Within HSE06 (with r²SCAN's spin-orbit coupling added), triclinic LaBiTc2O10 [P1, No. 1] (gap: HSE06, wavelength: 589, thickness: 500) is found to have a computed band gap with spin-orbit coupling of 3.23 eV and a computed excess of the least direct gap over the band gap with spin-orbit coupling of 0.01 eV. cubic Cu6TiWTe8 [F-43m, No. 216] was studied in DFT (r2SCAN), where its computed band gap with spin-orbit coupling equals 0.68 eV. Within hybrid DFT (HSE06), monoclinic LaY2Ta3O12 [C2/c, No. 15] is found to have a computed band gap with spin-orbit coupling of 5.72 eV. Ga4Al6BiSb7As2 [P1] was studied in r²SCANh, where its computed band gap with spin-orbit coupling equals 1.35 eV, its density equals 4.93 g/cm³ and its energy above competing phases equals 27 meV/atom. Within hybrid DFT (HSE06), VW6O12 [R-3] is found to have a computed band gap with spin-orbit coupling of 1.24 eV. monoclinic Gd3Au5O12 [C2/c, No. 15] was studied in hybrid DFT (HSE06), where its computed band gap with spin-orbit coupling equals 2.43 eV. Within r²SCAN's bands with HSE06's correction to the gap (with spin-orbit coupling), cubic Ca6Sn2NH [Fm-3m, No. 225] (temperature: 600, carriers: holes, doping: 19) is found to have a computed band gap with spin-orbit coupling of 0.90 eV. triclinic La14Ti12O45 [P1, No. 1] was studied in r²SCANh, where its computed band gap with spin-orbit coupling equals 4.02 eV, its density equals 6.17 g/cm³ and its energy above competing phases equals 34 meV/atom.